Simulation summary

Na2Li5O2Cl3 (space group #139); HSE06; calculated least direct gap 5.92 eV
MnGeO4 (space group #109), start: HSE06; spin-polarised G0W0@HSE06; margin from the conduction edge up to the lowest empty d level by G0W0 from HSE06 0.00 eV
PbZrO3 (space group R3c), gap: HSE06, wavelength: 589, thickness: 500; an independent-particle absorption spectrum (r2SCAN+rVV10, shifted to HSE06's gap); calculated height of the onset of absorption above the band gap 0.00 eV; spread of the onset of absorption between polarisations 0.00 eV; absorption coefficient at 589 nm 0.00 per μm; limiting solar efficiency of a film 500 nm thick 0.0 %; refractive index at 589 nm 2.40; birefringence at 589 nm 0.035 [observed: PbZrO3 (Pbam): refractive index 2.16 (at 589 nm, least principal value)]
RbDyS2 (space group #166); HSE06 (remark: 4f levels left out); calculated band gap 3.1 eV
Co2Pt4Ga (space group #12), double counting: fixed, kelvin: 600; PBEsol+DMFT at 600 K with a fixed double counting; magnetic ions' share of the states at the poorer edge of the gap by DMFT, taken as 0 if there is no gap or a wide band sets it 0.0 %; mean lasting moment of the Co atoms by DMFT 1.4 μB
MgAl2ZrN4 (space group I-4); HSE06; calculated least direct gap 4.45 eV
Mn2CrF6 (space group #14); r2SCAN+rVV10; volume 13 Å³ per atom
Tl2NiCoCl6 (space group #123); r2SCAN+U+rVV10; largest atomic moment 2.62 μB; magnetisation 0.00 T; lead of parallel spins over the best other order -116 meV per magnetic atom